Calculated properties

Crystal & Symmetry & Case & Method & Result \\
\hline
Pt$_8$In$_2$As & P4/mmm & (112) face & r2SCAN & surface energy 1.5 J/m2 \\
InSe3 & P1 & - & AMSET without the carriers' screening of phonons (r²SCAN's bands fitted to HSE06's, with spin-orbit coupling) & μ$_n$ at 600 K from AMSET 33 cm²/Vs; maximum n-type power factor at 600 K (AMSET) 7.1 μW/(cm K²); AMSET-predicted Seebeck coefficient α at 600 K for 10¹⁹ cm⁻³ electron doping -304 μV K⁻¹; maximum figure of merit zT under electron doping at 600 K using an assumed lattice thermal conductivity 0.33; AMSET electron mobility along the second-best axis at 600 K 25 cm²/Vs; electron POP scattering rate at 600 K (undoped crystal) 138.1 per ps \\
NbSi & Cmcm & - & anisotropic Eliashberg theory in r²SCAN & anisotropic Eliashberg T$_c$ (r2SCAN, with any spin-orbit correction) 6.9 K \\
PbNb$_2$O$_6$ & C2/c & - & r²SCAN+rVV10 & net magnetization 0.0 μB per atom \\
CdIn5S8 & F-43m & - & phonons alone in r²SCAN, at 300 K & electron λ$_{mfp}$ (300 K, r2SCAN, any SOC correction applied) 2.9 nm; phonon-limited electrical resistivity at 300 K 154.03 μΩ·cm \\
BaPd3Au2 & P6/mmm & - & r2SCAN & calculated band gap E$_g$ 0.0 eV \\
Mg$_2$VN$_3$ & Cmc2$_1$ & - & G0W0@r²SCAN & calculated smallest direct gap from G0W0 with spin-orbit coupling 3.72 eV; lowest direct bandgap relative to the fundamental bandgap (one-shot GW with spin-orbit interaction) 0.36 eV \\
inverse spinel Cd$_2$SnO$_4$ & Imma & - & HSE06 & calculated band gap E$_g$ 1.9 eV \\
Na2ZrTe3 & C2/m & - & Boltzmann equation in the hybrid HSE06 & relative weight of the Wigner coherence term in κ$_{lat}$ at 300 K (BTE with the HSE06 hybrid functional) 25.93 %; κ$_L$,max/κ$_L$,min at 300 K (HSE06, BTE) 1.64; min. principal κ$_L$ (300 K, BTE, HSE06) 0.53 W/mK; average fractional linewidth Γ/ω at T = 300 K from the HSE06 phonon BTE 6.93 %; orientation-averaged phonon thermal conductivity at 300 K calculated with the HSE06 hybrid functional 0.70 W/mK \\
SrPbO2 & P21/c & (11-1) surface & r2SCAN & surface energy 0.4 J/m2 \\
CaNiZn & P-62m & - & r2SCAN & density 5.06 g/cm^3; decomposition energy (negative if stable) 84 meV per atom; cohesive energy E$_c$ 2.90 eV per atom; total density of states (TDOS) at E$_F$ 0.38 per eV per atom \\
CaCdZn$_2$Se$_4$ & I$\bar{4}$2m & - & r²SCAN+rVV10 & formation enthalpy -1.0 eV per atom \\
CsPrTa2O7 & P4/mmm & - & r2SCAN & density 7.21 g/cm^3; decomposition energy (negative if stable) 18 meV per atom \\
Hg$_4$In$_5$Te & C2/m & - & G0W0@r²SCAN & hot-electron lifetime at 2 eV (G0W0) 9.8 fs; mean free path for inelastic scattering of 2 eV electrons at the G0W0 level 9.9 nm; mean free path for inelastic scattering of 5 eV electrons at the G0W0 level 2.2 nm; quasihole lifetime at 2 eV from one-shot GW 9.6 fs; inelastic mean free path (IMFP) of 2 eV holes from G₀W₀ 6.4 nm \\
COS & R3m & - & HSE06+D3 & net magnetization 0.0 μB per atom \\
KAg3In2 & Cmcm & - & r2SCAN & electrical resistivity of a square nanowire 8 nm wide at 300 K (r2SCAN, with any SOC correction) 33.1 μΩ·cm; electron Drude lifetime τ$_D$ at T = 300 K from r2SCAN, with spin–orbit correction if any 12.2 fs; phonon-limited resistivity at 77 K from the Ziman formula (r2SCAN, including any spin-orbit correction) 8.29 μΩ·cm; Drude plasma frequency from r2SCAN, SOC-corrected where applicable 3.30 eV; r2SCAN phonon-limited temperature coefficient of resistivity α at 300 K with any correction for spin-orbit coupling 0.340 % per K; ratio of the largest to the smallest principal resistivity 9.09 \\